{"compound": "gaseous ZnCl(Me-amd)⁻", "system": "doublet, anion of: chloro(N,N'-dimethylacetamidinato)zinc", "method": "ωB97X-D3(BJ)", "Zn-Cl distance [Å]": 2.314, "Zn-N distance (center to ligand) [Å]": 2.154, "Cl-Zn-N angle [degrees]": 109, "N-Zn-N angle [degrees]": 62}
{"compound": "the transition state of the gas-phase ligand exchange WCl6 + Zn(C2H5)2 → W(C2H5)Cl5 + Zn(C2H5)Cl", "system": "singlet path", "method": "ωB97X-V", "Zn-Cl distance (forming bond) [Å]": 2.52, "Zn-Cl Mayer bond order (forming bond)": 0.28}
{"compound": "gaseous ZnCl(acac)⁺", "system": "doublet, cation of: (acetylacetonato)chlorozinc", "method": "ωB97X-D3(BJ)", "Zn-Cl distance [Å]": 2.075, "Zn-O distance (center to ligand) [Å]": 2.001, "smallest Cl-Zn-O angle [degrees]": 135, "largest Cl-Zn-O angle [degrees]": 136, "O-Zn-O angle [degrees]": 89}
{"compound": "abstraction ZnCl2(g) + H(g) → ZnCl(g) + HCl(g)", "method": "ωB97X-D3(BJ)", "Zn-Cl distance (reacting bond in the first reactant) [Å]": 2.08, "Zn-Cl Mayer bond order (reacting bond in the first reactant)": 1.10, "Hirshfeld charge on the Zn in the first reactant [e]": 0.56}
{"compound": "entrance-channel complex of the gas-phase ScCl3 + Zn(C2H5)2 → Sc(C2H5)Cl2 + Zn(C2H5)Cl exchange reaction", "system": "singlet", "method": "ωB97X-D3(BJ)", "Zn-Cl distance (bond that the reaction forms) [Å]": 2.64, "Zn-Cl Mayer bond order (bond that the reaction forms)": 0.24}
{"compound": "the product complex of the gas-phase ligand exchange InCl3 + Zn(C2H5)2 → In(C2H5)Cl2 + Zn(C2H5)Cl", "system": "singlet", "method": "ωB97X-D3(BJ)", "Zn-Cl distance (bond that the reaction forms) [Å]": 2.31, "Zn-Cl Mayer bond order (bond that the reaction forms)": 0.59}
{"compound": "transition state for the gas-phase silylation reaction ZnCl2 + Si2H6 → Zn(SiH3)Cl + SiH3Cl", "system": "singlet path", "method": "ωB97X-D3(BJ)", "Zn-Cl distance (breaking bond) [Å]": 2.37, "Zn-Cl Mayer bond order (breaking bond)": 0.51, "Si-Si distance (breaking bond) [Å]": 2.66, "Si-Si Mayer bond order (breaking bond)": 0.48, "Zn-Si distance (forming bond) [Å]": 2.44, "Zn-Si Mayer bond order (forming bond)": 0.61}
{"compound": "gaseous ZnCl(NC4H8)", "system": "name: chloro(pyrrolidino)zinc", "method": "ωB97X-D3(BJ)", "Zn-Cl distance [Å]": 2.093, "Zn-N distance [Å]": 1.799, "Cl-Zn-N angle [degrees]": 177}
{"compound": "gaseous [ZnClI]2", "method": "PBE0-D3(BJ)", "Zn-Cl distance (centre to ligand) [Å]": 2.285, "Zn-I distance (centre to ligand) [Å]": 2.410, "intrinsic atomic orbital charge on the central Zn [e]": 1.27, "Bader charge on the central Zn [e]": 0.99, "distance between the two central atoms [Å]": 3.127}
{"compound": "gaseous ZnCl(OEt)⁻", "system": "doublet, anion of: chloro(ethoxo)zinc", "method": "ωB97X-D3(BJ)", "Zn-Cl distance [Å]": 2.306, "Zn-O distance [Å]": 1.897, "Cl-Zn-O angle [degrees]": 114}
{"compound": "intermediate in the gas-phase formation of Al(C2H5)(CH3)2 and Zn(C2H5)Cl from Al(CH3)2Cl and Zn(C2H5)2 via ligand exchange", "system": "singlet, with both the old and the new bonds", "method": "ωB97X-D3(BJ)", "Zn-Cl distance (bond that the reaction forms) [Å]": 2.36, "Zn-Cl Mayer bond order (bond that the reaction forms)": 0.55}
{"compound": "gaseous ZnCl(NEt2)⁺", "system": "doublet, cation of: chloro(diethylamido)zinc", "method": "ωB97X-D3(BJ)", "Zn-Cl distance [Å]": 2.053, "Zn-N distance [Å]": 1.916, "Cl-Zn-N angle [degrees]": 180}
{"compound": "gaseous ZnCl(OiPr)", "system": "name: chloro(isopropoxo)zinc", "method": "ωB97X-D3(BJ)", "Zn-Cl distance [Å]": 2.087, "Zn-O distance [Å]": 1.771, "Cl-Zn-O angle [degrees]": 176}
{"compound": "gaseous ZnCl2(NH3)", "method": "PBE0-D3(BJ)", "Zn-Cl distance (centre to ligand) [Å]": 2.128, "Zn-N distance (centre to ligand) [Å]": 2.110, "intrinsic atomic orbital charge on the central Zn [e]": 1.37, "Bader charge on the central Zn [e]": 1.14}
{"compound": "vapor-phase conversion of ZnCl2 and SiCl3 into ZnCl and SiCl4 by an abstraction mechanism", "method": "ωB97X-D3(BJ)", "Zn-Cl distance (reacting bond in the first reactant) [Å]": 2.08, "Zn-Cl Mayer bond order (reacting bond in the first reactant)": 1.10, "Hirshfeld charge on the Zn in the first reactant [e]": 0.56}
{"compound": "gaseous ZnCl⁺", "system": "singlet, cation of: zinc monochloride", "method": "ωB97X-D3(BJ)", "Zn-Cl distance [Å]": 2.049}
{"compound": "gaseous [ZnCl(OMe)]2", "method": "PBE0-D3(BJ)", "Zn-Cl distance (centre to ligand) [Å]": 2.097, "Zn-O distance (centre to ligand) [Å]": 1.919, "intrinsic atomic orbital charge on the central Zn [e]": 1.43, "Bader charge on the central Zn [e]": 1.24, "distance between the two central atoms [Å]": 2.891}
{"compound": "the gas-phase insertion ZnCl2 + SiH2 → Zn(SiH2Cl)Cl", "method": "ωB97X-D3(BJ)", "Zn-Cl distance (broken bond, in the product) [Å]": 3.57, "Zn-Cl Mayer bond order (broken bond, in the product)": 0.04, "Zn-Si distance (new bond in the product) [Å]": 2.34, "Zn-Si Mayer bond order (new bond in the product)": 0.94, "Si-Cl distance (new bond in the product) [Å]": 2.07, "Si-Cl Mayer bond order (new bond in the product)": 1.10}
{"compound": "entrance-channel complex of the gas-phase IrCl3 + Zn(C2H5)2 → Ir(C2H5)Cl2 + Zn(C2H5)Cl exchange reaction", "system": "triplet", "method": "ωB97X-D3(BJ)", "Zn-Cl distance (bond that the reaction forms) [Å]": 2.37, "Zn-Cl Mayer bond order (bond that the reaction forms)": 0.49}
{"compound": "gaseous ZnCl(OtBu)⁺", "system": "doublet, cation of: (tert-butoxo)chlorozinc", "method": "ωB97X-D3(BJ)", "Zn-Cl distance [Å]": 2.047, "Zn-O distance [Å]": 1.877, "Cl-Zn-O angle [degrees]": 179}
{"compound": "gaseous ZnCl(O2CH)", "method": "PBE0-D3(BJ)", "Zn-Cl distance (centre to ligand) [Å]": 2.080, "Zn-O distance (centre to ligand) [Å]": 2.017, "intrinsic atomic orbital charge on the central Zn [e]": 1.40, "Bader charge on the central Zn [e]": 1.23}
{"compound": "gaseous ZnCl2(PH3)", "system": "name: dichloro(phosphine)zinc", "method": "ωB97X-D3(BJ)", "Zn-Cl distance (center to ligand) [Å]": 2.143, "Zn-P distance [Å]": 2.497, "Cl-Zn-Cl angle [degrees]": 148, "smallest Cl-Zn-P angle [degrees]": 102, "largest Cl-Zn-P angle [degrees]": 109}
{"compound": "gaseous ZnCl(Me-amd)", "system": "name: chloro(N,N'-dimethylacetamidinato)zinc", "method": "ωB97X-D3(BJ)", "Zn-Cl distance [Å]": 2.126, "shortest Zn-N distance (center to ligand) [Å]": 2.006, "longest Zn-N distance (center to ligand) [Å]": 2.011, "smallest Cl-Zn-N angle [degrees]": 146, "largest Cl-Zn-N angle [degrees]": 147, "N-Zn-N angle [degrees]": 67}
{"compound": "gas-phase conversion of ZnCl2 to Zn(SiH3)Cl via silylation by SiH4 with release of HCl", "method": "ωB97X-D3(BJ)", "Zn-Cl distance (reacting bond in the first reactant) [Å]": 2.08, "Zn-Cl Mayer bond order (reacting bond in the first reactant)": 1.10, "Hirshfeld charge on the Zn in the first reactant [e]": 0.56, "H-Si distance (reacting bond in the second reactant) [Å]": 1.48, "H-Si Mayer bond order (reacting bond in the second reactant)": 0.96}